DFT results

[DFT (r2SCAN)] monoclinic LiInSi2O6 in No. 15, (110) surface plane: surface energy = 0.98 J/m²
[r2SCAN+rVV10] As2S5 in Fdd2, (301) surface: surface energy = 0.12 J/m²